Computed values

r2SCAN+D3(BJ)-ATM predicts that Ba3Ti2SnO9 (Cmmm) (under uniaxial strain of -2.4% in the [100] direction) (remark: doubtful) has a hole effective mass mh* harmonically averaged over directions of 1.112 mₑ.